DFT results

SrCu2GeSe4 (001) (#121) / r²SCAN / surface formation energy: 0.2 J m⁻²
Na2Yb9Sn3O4 (#65) / r2SCAN+rVV10 / average volume per atom: 21 Å3/atom
ThMn7Pt24 (Amm2) / r²SCAN (remark: the magnetic order is undecided) / magnetic moment per atom: 0.7 μB per atom
Ba2InBi2F (#132) / r2SCAN+rVV10 / computed bandgap: 1.0 eV
Pt19Ag6Au5B4 (#1) / r²SCAN / volumetric mass density: 17.36 g/cm³ / cohesive energy: 5.03 eV atom⁻¹ / density of states at the Fermi energy: 0.35 per eV per atom
Li3GeBO5 (Pna21), neutral Ge vacancy / r²SCAN / total magnetic moment change ΔM upon vacancy formation: 0.00 Bohr magnetons
NiSnO3 (R-3) / r2SCAN+U+rVV10 / magnetic moment per atom: 0.0 μB per atom
Pa3SbN4 (#123) / r²SCAN / volumetric mass density: 10.62 g/cm³ / energy above the convex hull of competing phases: -91 meV/atom / cohesive energy: 6.97 eV atom⁻¹
LaIr2Ga2 (P4/nmm), (112) surface / r²SCAN / surface formation energy: 1.4 J m⁻²
Sr4ScIrSb2O12 (R-3) / HSE / computed bandgap: 2.6 eV
LiLa2LuSi2O8F2 (#2) / r²SCAN / formation energy: -3.6 eV atom⁻¹
Ba2Mg2Sb2Te (R-3m), neutral Te vacancy / r2SCAN+rVV10 / total magnetic moment change ΔM upon vacancy formation: 0.96 Bohr magnetons
Ta3WCo12 (#229) / r²SCAN / magnetic moment per atom: 0.4 μB per atom
MnP-type PdSi (Pnma) / r²SCAN / incompressibility: 163 GPa
Cu23ZnAs7PoS32 (#8) / r2SCAN, from the elastic constants / longitudinal elastic wave velocity of the polycrystalline aggregate: 5.12 km s⁻¹ / polycrystalline shear wave velocity vs: 2.62 km s⁻¹ / elastic Debye temperature: 329 K
Be27PoS26 (F-43m) / a fit to the RPA's screening (on r2SCAN's bands) / range-separation parameter μ: 1.31 Å⁻¹
In2TiWB4O6N4 (11-22) (#149) / r²SCAN (remark: perhaps lowered by a distortion) / surface formation energy: 1.1 J m⁻²
Y6GeV5O24 (I-4m2) / r2SCAN+U / average volume per atom: 13 Å3/atom
K5AgPb3I12 (Pm) / r²SCAN / magnetic moment per atom: 0.0 μB per atom
Mg2HfSn3I14 (#1) / HSE / computed minimum direct energy gap: 2.49 eV / volumetric mass density: 4.34 g/cm³
Sn(SO4)2 (P-3) / HSE / computed minimum direct energy gap: 5.65 eV / volumetric mass density: 3.15 g/cm³
SrAl2Te4 (#97) / r²SCAN / magnetic moment per atom: 0.0 μB per atom
Mg3CdS4 (Pm-3m) / r2SCAN+rVV10 / average volume per atom: 18 Å3/atom
In2PbP2 (10-11) (#194) / r2SCAN+rVV10 / surface formation energy: 0.7 J m⁻²